Computed values

- PdIr (R-3m), (10-11) surface, 9.4 Å film: DFT (PBEsol) electron work function 5.2 eV
- cubic NiP₂ (001) (Pa-3), 13.5 Å film: WC electron work function 5.0 eV
- V₂C (10-10) (P-3m1), 5.0 Å film: DFT (PBE) electron work function 2.8 eV
- W, (001) film, about 14 Å thick, with Ti for the outermost W: DFT (PBEsol) electron work function 3.5 eV
- AgIrTe₄ (010) (P2₁/c), 13.2 Å film: DFT (LDA) electron work function 4.7 eV
- AlMoB MAB phase (001), 6.2 Å film: DFT (r2SCAN) electron work function 4.4 eV
- AuGa2, (111) film, about 14 Å thick: PW91 electron work function 4.2 eV
- L10 PdZn (P4/mmm), (101) surface, 17.7 Å film: DFT (LDA) electron work function 5.0 eV
- CaF2-type CoSi₂ (111), 9.3 Å film: DFT (PBE) electron work function 5.2 eV [experiment: CoSi2 (Fm-3m): work function 4.4 eV]
- PtTe (R-3m), 2D slab, 1 layer: DFT (LDA) electron work function 4.8 eV
- AuIn4 (Ccce), (110) surface, 11.3 Å film: DFT (PBEsol) electron work function 4.1 eV
- FeCo (010) (Cmmm), 8.0 Å film: DFT (PBEsol) electron work function 5.1 eV
- Pd₂ZnMn (110) (Pmmm), 6.7 Å film: RPBE electron work function 4.3 eV
- Hf2CN (Pmmn), (010) surface, 4.5 Å film: DFT (LDA) electron work function 2.6 eV
- WHfC (11-20) (P3m1), 7.7 Å film: PW91 electron work function 3.0 eV
- Heusler MnCo₂Ti (110) (Fm-3m), 8.3 Å film: PW91 (remark: doubtful) electron work function 4.5 eV
- Al₄CuRu (100) (P2₁/m), 8.2 Å film: DFT (PBEsol) electron work function 4.5 eV
- fluorite-type NiSi₂ (111), 9.3 Å film: DFT (PBE) electron work function 4.5 eV [experiment: NiSi2 (Fm-3m): work function 5.03 eV]
- Fe₂AsCl (P4mm), 2D slab, 1 layer: DFT (LDA) (remark: doubtful) electron work function 5.4 eV
- AuNi₂Ir (110) (Pmmm), 4.3 Å film: DFT (PBE) electron work function 5.2 eV
- MoGe₂, (001) slab, about 12 Å thick, with Si for the outermost Ge: DFT (r2SCAN) electron work function 4.5 eV
- TlAs, (110) slab, about 9 Å thick, with Bi for the outermost As: PBE+D3(BJ) electron work function 3.9 eV
- Cu₃AgPt (11-20) (R3m), 5.5 Å film: AM05 electron work function 4.2 eV
- beta-tin-type InSb (100) (I-4m2), 14.5 Å film: DFT (PBEsol) electron work function 4.3 eV [experiment: InSb (F-43m): work function 4.62 eV]
- Sn₂CuAu (010) (Imm2), 15.7 Å film: DFT (PBEsol) electron work function 4.5 eV
- Al₁₂Ta, (001) slab, about 8 Å thick: DFT (r2SCAN) electron work function 4.2 eV
- NbP (110) (I4₁md), 8.2 Å film: DFT (LDA) electron work function 4.2 eV
- Zr2WTiSe8 (C2/m), sheet, 1 layer: rev-vdW-DF2 electron work function 5.2 eV
- r-Al₂Ti (001), 6.0 Å film: DFT (PBE) electron work function 4.0 eV
- RhAl, (110) film, about 8 Å thick, with Fe for the outermost Al: DFT (PBE) electron work function 4.8 eV
- Ba2Si3Ge (Imm2), (010) surface, 7.1 Å film: DFT (PBEsol) electron work function 3.2 eV
- Cu₂Sb, (001) slab, about 12 Å thick: DFT (r2SCAN) electron work function 4.7 eV